We ran transition-state theory on r²SCAN+rVV10 on the reaction MoO2Cl2 → MoOCl2* + O* on Cu(100), with half a layer of Cl in fourfold hollows (c(2×2)) (1.01 nm² cell, gas at 10 Pa) (remark: this method missed its lab check on sticking probabilities; with estimated vibrations) and found that its log10 of the forward prefactor in s⁻¹ at 250 °C, with the adsorbed state as the initial state is 11.5 and its log10[k(250 °C)/s⁻¹] for the adsorbed precursor state reacting is -6.7.
We ran transition-state theory on r²SCAN+rVV10 on the reaction O-[C3H9Si]* + Al(iBu)3 → O-Al(iBu)2* + [C3H9Si]iBu (Al(iBu)3 = triisobutylaluminium) at a full inhibitor layer of (dimethylamino)trimethylsilane (bound by SiMe3(NMe2) + H* → SiC3H9* + C2H7N; 0.7 per nm²) on methylated a-SiO2 (SiOCH model) with 2.8 Si-CH3 and 1.4 OH per nm² (1.45 nm² cell, gas at 10 Pa) (remark: not checked against measurements; one patch of a glass that a learned potential made; the slab may have a lower form; with estimated vibrations) and found that its log10 of the forward prefactor in s⁻¹ at 250 °C, with the adsorbed state as the initial state is 11.7 and its log10[k(250 °C)/s⁻¹] for the adsorbed precursor state reacting is -5.7.
We ran transition-state theory on r²SCAN+rVV10 on the reaction Si3H8 → Si2H5* + SiH3* on Si0.5Ge0.5(100)-p(2×2) (bare surface, buckled dimers) (1.22 nm² cell, gas at 10 Pa) (remark: this method missed its lab check on sticking probabilities; a lower path may exist; one random arrangement of the alloy; with estimated vibrations) and found that its log10 of the forward prefactor in s⁻¹ at 250 °C, with the adsorbed state as the initial state is 11.6 and its log10[k(250 °C)/s⁻¹] for the adsorbed precursor state reacting is 7.1.
When the reaction MoO2Cl2 → MoO2Cl* + Cl* at a full inhibitor layer of aniline (bound by aniline → C6H6N* + ½ H2; 2.7 per nm²), less one molecule per cell, on bare W(110) surface (1.48 nm² cell, gas at 10 Pa) is calculated with transition-state theory on r²SCAN+rVV10 (remark: not checked against measurements; with estimated vibrations), the log10 of the forward prefactor in s⁻¹ at 400 °C, with the adsorbed state as the initial state is 13.2 and the log10[k(400 °C)/s⁻¹] for the adsorbed precursor state reacting is 9.6.
We ran transition-state theory on r²SCAN+rVV10 on the reaction ZnEt2 → ZnEt* + Et* (ZnEt2 = diethylzinc) on amorphous HfO2 surface with an OH density of 6.7 nm⁻² (1.19 nm² cell, gas at 10 Pa) (remark: this method missed its lab check on sticking probabilities; one patch of a glass that a learned potential made; with estimated vibrations) and found that its log10 of the forward prefactor in s⁻¹ at 250 °C, with the adsorbed state as the initial state is 12.0 and its log10[k(250 °C)/s⁻¹] for the adsorbed precursor state reacting is 7.3.
When the reaction Ru(EtCp)(dmpd) → Ru(EtCp)* + dmpd* (Ru(EtCp)(dmpd) = (2,4-dimethylpentadienyl)(ethylcyclopentadienyl)ruthenium) on bare Co(0001) (0.84 nm² cell, gas at 10 Pa) is calculated with transition-state theory on r²SCAN+rVV10 (remark: this method missed its lab check on sticking probabilities; a lower, reacted state exists; crowded by its periodic images; with estimated vibrations), the log10 of the forward prefactor in s⁻¹ at 250 °C, with the adsorbed state as the initial state is 12.4 and the log10[k(250 °C)/s⁻¹] for the adsorbed precursor state reacting is 7.4.
We ran transition-state theory on r²SCAN+rVV10 on the reaction [C4H10O3Si]H* + RuO4 → [C4H10O3Si]ORuO2(OH)* at a full inhibitor layer of butyltrihydroxysilane (bound by Si(nBu)(OH)3 → SiC4H11O3* + ½ H2; 5.1 per nm²) on bare Ru(0001) surface (1.57 nm² cell, gas at 10 Pa) (remark: not checked against measurements; the adsorbed precursor is ionized, so this holds only at about one per cell; with estimated vibrations) and found that its log10 of the forward prefactor in s⁻¹ at 250 °C, with the adsorbed state as the initial state is 10.9 and its log10[k(250 °C)/s⁻¹] for the adsorbed precursor state reacting is -2.8.
We ran transition-state theory on r²SCAN+rVV10 on the reaction [C3H7O]* + MoCl5 → Cl* + [C3H7O]MoCl4 at a full inhibitor layer of isopropanol (bound by iPrOH → C3H7O* + ½ H2; 5.0 per nm²) on bare TiN(100) (1.78 nm² cell, gas at 10 Pa) (remark: not checked against measurements; each molecule is taken to wait as the bound ion; from a constrained structure, not a true saddle; the adsorbed precursor is ionized, so this holds only at about one per cell; with estimated vibrations) and found that its log10 of the forward prefactor in s⁻¹ at 400 °C, with the adsorbed state as the initial state is 10.8 and its log10[k(400 °C)/s⁻¹] for the adsorbed precursor state reacting is -8.8.
When the reaction O-H* + RuO4 → O-RuO3(OH)* on hydroxylated hexagonal La2O3(0001), with 10.0 OH per nm² (1.20 nm² cell, gas at 10 Pa) is calculated with transition-state theory on r²SCAN+rVV10 (remark: this method missed its lab check on sticking probabilities; an electron probably moves on adsorption; its electronic state is in doubt; the slab has a lower form; the surface has many forms, and lower ones may exist; with estimated vibrations), the log10 of the forward prefactor in s⁻¹ at 250 °C, with the adsorbed state as the initial state is 11.7 and the log10[k(250 °C)/s⁻¹] for the adsorbed precursor state reacting is 7.4.
We ran transition-state theory on r²SCAN+rVV10 on the reaction RuCpEt(CO)2 → RuC9H10O2* (in which its C bonds to the surface's N; RuCpEt(CO)2 = dicarbonyl(cyclopentadienyl)(ethyl)ruthenium) on bare c-TaN(100) (distorted) (1.54 nm² cell, gas at 10 Pa) (remark: this method missed its lab check on sticking probabilities; a structure isn't fully relaxed; the ideal slab's distortion is peculiar to this cell; with estimated vibrations) and found that its log10 of the forward prefactor in s⁻¹ at 250 °C, with the adsorbed state as the initial state is 12.8 and its log10[k(250 °C)/s⁻¹] for the adsorbed precursor state reacting is 5.2.
We ran transition-state theory on r²SCAN+rVV10 on the reaction O-H* + Ru(EtCp)(dmpd) → O-Ru(dmpd)* + EtCpH (Ru(EtCp)(dmpd) = (2,4-dimethylpentadienyl)(ethylcyclopentadienyl)ruthenium) on amorphous Al2O3 surface with an OH density of 7.2 nm⁻² (1.11 nm² cell, gas at 10 Pa) (remark: this method missed its lab check on sticking probabilities; crowded by its periodic images; one patch of a glass that a learned potential made; the slab has a lower form) and found that its log10 of the forward prefactor in s⁻¹ at 250 °C, with the adsorbed state as the initial state is 12.5 and its log10[k(250 °C)/s⁻¹] for the adsorbed precursor state reacting is -2.9.
We ran transition-state theory on r²SCAN+rVV10 on the reaction Si(NCO)4 → SiC4N4O4* (in which the surface's Si-N bond parts) on amorphous Si3N4, surface groups: 4.3 NH2/nm² + 4.3 NH/nm² (1.16 nm² cell, gas at 10 Pa) (remark: this method missed its lab check on sticking probabilities; its edge-sharing tetrahedra may be unusually reactive; one patch of a glass that a learned potential made; the adsorbed and transition states count from slightly different forms of the surface; the reference surface relaxed to a lower form; the slab has a lower form; the surface rearranged as it relaxed; with estimated vibrations) and found that its log10 of the forward prefactor in s⁻¹ at 250 °C, with the adsorbed state as the initial state is 11.1 and its log10[k(250 °C)/s⁻¹] for the adsorbed precursor state reacting is 3.1.
We ran transition-state theory on r²SCAN+rVV10 on the reaction [C6H6N]* + HfCl4 → Cl* + [C6H6N]HfCl3* at a full inhibitor layer of aniline (bound by aniline → C6H6N* + ½ H2; 3.9 per nm²), less one molecule per cell, on Mo(110), with half a layer of O in threefold hollows (2×1) (1.82 nm² cell, gas at 10 Pa) (remark: not checked against measurements; from a constrained structure, not a true saddle; the top may be a constrained point on the way into the layer; with estimated vibrations) and found that its log10 of the forward prefactor in s⁻¹ at 250 °C, with the adsorbed state as the initial state is 12.6 and its log10[k(250 °C)/s⁻¹] for the adsorbed precursor state reacting is 5.9.
When the reaction O-H* + RuO4 → O-RuO3(OH)* on amorphous InGaZnO4 surface with an OH density of 6.9 nm⁻² (1.16 nm² cell, gas at 10 Pa) is calculated with transition-state theory on r²SCAN+rVV10 (remark: this method missed its lab check on sticking probabilities; one patch of a glass that a learned potential made; the slab has a lower form; with estimated vibrations), the log10 of the forward prefactor in s⁻¹ at 250 °C, with the adsorbed state as the initial state is 12.9 and the log10[k(250 °C)/s⁻¹] for the adsorbed precursor state reacting is 2.0.
We ran transition-state theory on r²SCAN+rVV10 on the reaction Si-H* + Hf(NEtMe)4 → Si-Hf(NEtMe)3* + HNEtMe (Hf(NEtMe)4 = tetrakis(ethylmethylamido)hafnium) on Si(100)-(2×1), with one NH2 and one H on each dimer, and every NH2 on the same side of the row (1.18 nm² cell, gas at 10 Pa) (remark: this method missed its lab check on sticking probabilities; a lower path may exist; crowded by its periodic images; with estimated vibrations) and found that its log10 of the forward prefactor in s⁻¹ at 250 °C, with the adsorbed state as the initial state is 12.2 and its log10[k(250 °C)/s⁻¹] for the adsorbed precursor state reacting is 2.3.
When the reaction Hf(NMe2)4 → C8H23HfN4* + H* (by C-H scission; Hf(NMe2)4 = tetrakis(dimethylamido)hafnium) at a full inhibitor layer of bis(dimethylamino)dimethylsilane (bound by SiMe2(NMe2)2 + H* → SiC4H12N* + C2H7N; 1.9 per nm²) on disordered RuO2/Ru(0001) with 3.8 OH nm⁻², a stand-in for ruthenium's native oxide (1.57 nm² cell, gas at 10 Pa) is calculated with transition-state theory on r²SCAN+rVV10 (remark: not checked against measurements; one patch of a glass that a learned potential made; with estimated vibrations), the log10 of the forward prefactor in s⁻¹ at 250 °C, with the adsorbed state as the initial state is 13.1 and the log10[k(250 °C)/s⁻¹] for the adsorbed precursor state reacting is 4.1.